First-principles data

Calculations on ScNi2Ga (space group P63/mmc, no. 194) with r2SCAN yield a gallium 4p occupation number per atom of 2.6 and an occupied Ga 4p band center relative to the Fermi level of -3.16 eV.